DFT results

r2SCAN predicts that RhAg2Au8 (space group C2/m) has a real part ε_1 of the complex permittivity for 633 nm light of -15 and a dielectric loss factor ε″ at 633 nm wavelength of 15. r2SCAN predicts that Sn8CaSr2 (space group C2/m, monoclinic) has a real part ε_1 of the complex permittivity for 633 nm light of -1.7 and a dielectric loss factor ε″ at 633 nm wavelength of 24. r2SCAN predicts that TiWFe4 (space group F-43m) has a real part ε_1 of the complex permittivity for 633 nm light of 2.4 and a dielectric loss factor ε″ at 633 nm wavelength of 34. r2SCAN predicts that Pd2Mg3Y2 (space group C2/m, monoclinic) has a real part ε_1 of the complex permittivity for 633 nm light of -9.8 and a dielectric loss factor ε″ at 633 nm wavelength of 14. r2SCAN predicts that ZnRhYSi2 (space group I-4m2, tetragonal) has a real part ε_1 of the complex permittivity for 633 nm light of 4.0 and a dielectric loss factor ε″ at 633 nm wavelength of 17. r2SCAN predicts that MoZrHf (space group I4mm, tetragonal) has a real part ε_1 of the complex permittivity for 633 nm light of 3.0 and a dielectric loss factor ε″ at 633 nm wavelength of 17. r2SCAN predicts that Th3Ir2Ge4 (space group C2/m) has a real part ε_1 of the complex permittivity for 633 nm light of 5.7 and a dielectric loss factor ε″ at 633 nm wavelength of 17. r2SCAN gives AgRu4Zr5 (space group P4/mmm, tetragonal) a real part ε_1 of the complex permittivity for 633 nm light of 1.8 and a dielectric loss factor ε″ at 633 nm wavelength of 21. r2SCAN gives ZnRu5Nb2B2 (space group P4/mbm, tetragonal) a real part ε_1 of the complex permittivity for 633 nm light of 10 and a dielectric loss factor ε″ at 633 nm wavelength of 29. r2SCAN predicts that AlCuPdSc (space group F-43m, cubic) has a real part ε_1 of the complex permittivity for 633 nm light of -8.7 and a dielectric loss factor ε″ at 633 nm wavelength of 8.2. r2SCAN predicts that Pt6TiSc5 (space group Immm, orthorhombic) has a real part ε_1 of the complex permittivity for 633 nm light of -7.2 and a dielectric loss factor ε″ at 633 nm wavelength of 9.9. r2SCAN gives Zn2AuY (space group Cmcm, orthorhombic) a real part ε_1 of the complex permittivity for 633 nm light of -4.6 and a dielectric loss factor ε″ at 633 nm wavelength of 15. r2SCAN gives Pt2Hf2Sc (space group P4/mbm, tetragonal) a real part ε_1 of the complex permittivity for 633 nm light of -4.1 and a dielectric loss factor ε″ at 633 nm wavelength of 20. r2SCAN gives InRh4Zr3 (space group Pmma, orthorhombic) a real part ε_1 of the complex permittivity for 633 nm light of 5.0 and a dielectric loss factor ε″ at 633 nm wavelength of 13. r2SCAN predicts that Ni2ZnGa4 (space group R-3m) has a real part ε_1 of the complex permittivity for 633 nm light of -7.0 and a dielectric loss factor ε″ at 633 nm wavelength of 16. r2SCAN gives AlNi9Zr2 (space group P4/mmm, tetragonal) a real part ε_1 of the complex permittivity for 633 nm light of -5.4 and a dielectric loss factor ε″ at 633 nm wavelength of 36. r2SCAN gives In3Au2PtSc2Y (space group Amm2, orthorhombic) a real part ε_1 of the complex permittivity for 633 nm light of 2.0 and a dielectric loss factor ε″ at 633 nm wavelength of 23. r2SCAN gives AlCo4Se8 (space group F-43m, cubic) a real part ε_1 of the complex permittivity for 633 nm light of 7.0 and a dielectric loss factor ε″ at 633 nm wavelength of 14. r2SCAN predicts that Zn3Ir2La3 (space group Cmcm, orthorhombic) has a real part ε_1 of the complex permittivity for 633 nm light of 0.21 and a dielectric loss factor ε″ at 633 nm wavelength of 20. r2SCAN predicts that Sn2AgCa (space group Cmcm, orthorhombic) has a real part ε_1 of the complex permittivity for 633 nm light of -0.35 and a dielectric loss factor ε″ at 633 nm wavelength of 19. r2SCAN predicts that Fe3Cr (space group Pm-3n, cubic) has a real part ε_1 of the complex permittivity for 633 nm light of -3.1 and a dielectric loss factor ε″ at 633 nm wavelength of 34. r2SCAN gives ZnRhNbMg (space group F-43m, cubic) a real part ε_1 of the complex permittivity for 633 nm light of -6.0 and a dielectric loss factor ε″ at 633 nm wavelength of 36. r2SCAN predicts that LaYIn4 (space group F-43m) has a real part ε_1 of the complex permittivity for 633 nm light of -2.3 and a dielectric loss factor ε″ at 633 nm wavelength of 34. r2SCAN predicts that MgRh2Zn8 (space group C2/m) has a real part ε_1 of the complex permittivity for 633 nm light of -6.9 and a dielectric loss factor ε″ at 633 nm wavelength of 18.